GGA-PBEsol predicts that the Sc_{Ca} defect in CaCuF5 [C2/c] (1 in every 4 substituted) (remark: not the ground state; doubtful: the moment doesn't fit the electron count, so bands are partly filled on this k-mesh) has a density of electronic states g(E) within roughly 0.4 eV on either side of the Fermi level of 0.229 states/eV per atom, an electron spin polarization in an energy window around EF of 11.82 %, a net magnetic moment of the simulation cell (spin only) of 6.262 μ_B and a maximum spin magnetic moment on a single atom of 1.005 μ_B.
GGA-PBEsol gives Pb substituting for Mo in β-MoGe2 [I4/mmm] (1 in 9) a density of electronic states g(E) within roughly 0.4 eV on either side of the Fermi level of 0.325 states/eV per atom.
r²SCAN+SOC predicts that Si substituting for Ge in Sc8Ge3BiTe4 [R-3m] (1 in 6) has a density of electronic states g(E) within roughly 0.4 eV on either side of the Fermi level of 0.259 states/eV per atom.
r2SCAN meta-GGA predicts that the neutral V_{Te} defect (site 1 of 2) in Sc6PTe3Se2 [C2/m] (36-site supercell) has a density of electronic states g(E) within roughly 0.4 eV on either side of the Fermi level of 0.497 states/eV per atom.
GGA-PBEsol predicts that Co7Rh [Imm2] has a density of electronic states g(E) within roughly 0.4 eV on either side of the Fermi level of 1.091 states/eV per atom, an electron spin polarization in an energy window around EF of -30.46 % and a maximum spin magnetic moment on a single atom of 1.726 μ_B.
r2SCAN meta-GGA predicts that Ba2Pd3AgIn4 [C222] has a density of electronic states g(E) within roughly 0.4 eV on either side of the Fermi level of 0.548 states/eV per atom.
GGA-PBEsol predicts that the Ti_{Nb} defect (site 1 of 3) in Nb5WC2N4 [Imm2] (1 in every 10 substituted) has a density of electronic states g(E) within roughly 0.4 eV on either side of the Fermi level of 0.380 states/eV per atom.
r2SCAN meta-GGA gives La18Ir3Co2Ni [P-1] a density of electronic states g(E) within roughly 0.4 eV on either side of the Fermi level of 1.120 states/eV per atom and a La6IrCo–La6IrNi mixing energy (R-3 endmembers as reference) of -0.413 meV/atom.
r2SCAN meta-GGA predicts that HfZr2TaSe8 [C2/m] has a density of electronic states g(E) within roughly 0.4 eV on either side of the Fermi level of 0.290 states/eV per atom.
rVV10 gives the Na_{Zr} defect in ordered Zr0.5Ti0.5Te2 [P2/m] (1 in every 4 substituted) a density of electronic states g(E) within roughly 0.4 eV on either side of the Fermi level of 0.451 states/eV per atom.
GGA-PBEsol predicts that the Pt_{Si} defect in D03 trimanganese silicide (1 in every 8 substituted) (remark: doubtful) has a density of electronic states g(E) within roughly 0.4 eV on either side of the Fermi level of 0.995 states/eV per atom, an electron spin polarization in an energy window around EF of 57.99 %, a net magnetic moment of the simulation cell (spin only) of 6.204 μ_B and a maximum spin magnetic moment on a single atom of 2.194 μ_B.
r2SCAN meta-GGA gives Nb4WC2N3 [P-6m2] a density of electronic states g(E) within roughly 0.4 eV on either side of the Fermi level of 0.315 states/eV per atom.
r2SCAN meta-GGA gives the Zn_{Ge} defect in Ni5GeSi [P4/mmm] (1 in every 4 substituted) a density of electronic states g(E) within roughly 0.4 eV on either side of the Fermi level of 0.765 states/eV per atom.
HSE06 hybrid DFT gives a neutral La vacancy in LaRhSi2 [P21/m] (32-atom cell) a density of electronic states g(E) within roughly 0.4 eV on either side of the Fermi level of 0.331 states/eV per atom.
HISS predicts that the neutral V_{W} defect (next to 4 Ti and 4 W) in TiTaW2 [F-43m] (32-site supercell) has a density of electronic states g(E) within roughly 0.4 eV on either side of the Fermi level of 0.850 states/eV per atom.
OFR2 predicts that Ti4Ni2P3 [Amm2] has a density of electronic states g(E) within roughly 0.4 eV on either side of the Fermi level of 0.571 states/eV per atom.
r2SCAN meta-GGA gives the Bi_{Te} defect in 1T-niobium ditelluride [P-3m1] (dopant: Bi, 12.5%) a density of electronic states g(E) within roughly 0.4 eV on either side of the Fermi level of 0.616 states/eV per atom.
optB86b-vdW gives the Bi_{Mo} defect (next to 6 S) in NbMo3S7Se [Pm] (1 in every 6 substituted) a density of electronic states g(E) within roughly 0.4 eV on either side of the Fermi level of 0.221 states/eV per atom.
HSE06 hybrid DFT predicts that the neutral Se_{Nb} defect in NbNi2Te2Se [P-1] (36-site supercell) has a density of electronic states g(E) within roughly 0.4 eV on either side of the Fermi level of 0.351 states/eV per atom.
HSE12s gives the neutral V_{O} defect (next to 2 Ti) in Sr3NbTi2O9 [P-3m1] (30-site supercell) a density of electronic states g(E) within roughly 0.4 eV on either side of the Fermi level of 0.210 states/eV per atom.
r2SCAN meta-GGA gives the neutral V_{Cu} defect in IrCu2Al3 [P4/mmm] (24-site supercell) a density of electronic states g(E) within roughly 0.4 eV on either side of the Fermi level of 0.296 states/eV per atom.
r²SCAN-L gives the neutral V_{In} defect in Zr2TiIn [P4/mmm] (32-site supercell) a density of electronic states g(E) within roughly 0.4 eV on either side of the Fermi level of 1.201 states/eV per atom.
GGA-PBEsol predicts that the Si_{Al} defect (next to 9 Al and 3 Co) in CoCu2Al2 [R3m] (1 in every 14 substituted) has a density of electronic states g(E) within roughly 0.4 eV on either side of the Fermi level of 0.627 states/eV per atom, an electron spin polarization in an energy window around EF of -22.53 % and a maximum spin magnetic moment on a single atom of 0.817 μ_B.
GGA-PBEsol predicts that a neutral B vacancy (next to 3 N) in B5N4P [Imm2] (70-atom cell) (remark: doubtful: the cell isn't fully relaxed) has a density of electronic states g(E) within roughly 0.4 eV on either side of the Fermi level of 0.068 states/eV per atom.
r2SCAN meta-GGA predicts that ordered Ag3In0.25Al0.75 [P4/mmm] (remark: doubtful) has a density of electronic states g(E) within roughly 0.4 eV on either side of the Fermi level of 0.305 states/eV per atom.
WC predicts that ordered Si0.5Ge0.125Sn0.375 [P3m1] has a density of electronic states g(E) within roughly 0.4 eV on either side of the Fermi level of 0.057 states/eV per atom.
r²SCAN+SOC predicts that Sr2Au [Pnnm] has a density of electronic states g(E) within roughly 0.4 eV on either side of the Fermi level of 0.665 states/eV per atom.
r²SCAN+D3(BJ)-ATM gives the neutral O_{i} defect in TaW3MoN5 [P3m1] (40-site supercell) a density of electronic states g(E) within roughly 0.4 eV on either side of the Fermi level of 0.418 states/eV per atom.
GGA-PBEsol gives the neutral V_{Tl} defect (next to 5 K, 1 Na and 6 Tl) in K8Na3Tl13 [R-3m] (24-site supercell) (remark: doubtful: the average over energy may be far from the value at the Fermi level itself, and can even change the other way) a density of electronic states g(E) within roughly 0.4 eV on either side of the Fermi level of 0.421 states/eV per atom.
r2SCAN meta-GGA predicts that Nb3WMo8 [Immm] has a density of electronic states g(E) within roughly 0.4 eV on either side of the Fermi level of 0.496 states/eV per atom.
GGA-PBEsol predicts that the neutral V_{O} defect (next to 1 Cu and 3 Ga) in CuInGa4O8 [F-43m] (28-site supercell) has a density of electronic states g(E) within roughly 0.4 eV on either side of the Fermi level of 0.191 states/eV per atom, a net magnetic moment of the simulation cell (spin only) of 0.000 μ_B and a maximum spin magnetic moment on a single atom of 0.000 μ_B.
r2SCAN meta-GGA predicts that a neutral vanadium-on-Fe antisite in VFeSb [P63/mmc] (36-site supercell) (remark: doubtful) has a density of electronic states g(E) within roughly 0.4 eV on either side of the Fermi level of 0.926 states/eV per atom, an electron spin polarization in an energy window around EF of -11.52 %, a net magnetic moment of the simulation cell (spin only) of 25.55 μ_B and a maximum spin magnetic moment on a single atom of 2.265 μ_B.